Computed values

[r2SCAN+rVV10] polar o-phase (Pca21) ZrO2 (011) film with 8 layers of metal ions and vacuum on both sides, polarization along c, 2 OH⁻ adsorbed on the positive surface and 2 H⁺ on the negative surface per 38 Å² cell (remark: not checked against measurements; sensitive to the arrangement of H): vacuum level of the positively polarized surface relative to the negatively polarized surface = 0.56 eV
[r2SCAN on r2SCAN+rVV10 geometries] polar o-phase (Pca21) Hf0.5Zr0.5O2 (100) film with 6 layers of metal ions and vacuum on both sides, [001] polar axis, Hf and Zr on alternating atomic planes, NH3 adsorbed on both surfaces at 1 per 26 Å² each (remark: not checked against measurements; sensitive to the arrangement of H): vacuum level of the positively polarized surface relative to the negatively polarized surface = -0.23 eV
[HSE06 on r2SCAN+rVV10 geometries] polar o-phase (Pca21) HfO2 (101) film with 8 layers of metal ions and vacuum on both sides, polar c axis, coverage of 1 HF per 36 Å² on each face (remark: not checked against measurements; sensitive to the arrangement of H): vacuum level of the positively polarized surface relative to the negatively polarized surface = -2.77 eV, ionisation potential shift relative to the clean slab (measured from the bulk valence band maximum, averaged over the two faces) = 1.21 eV
[HSE06 on r2SCAN+rVV10 geometries] a free-standing (0001) film of 2 cation layers cut from wurtzite (P63mc) ZnO, 2×2 cell, with 2 × (OH⁻ added on the positive face and H⁺ added on the negative face) per 36 Å² cell (remark: not checked against measurements; sensitive to the arrangement of H): vacuum level of the positively polarized surface relative to the negatively polarized surface = -1.08 eV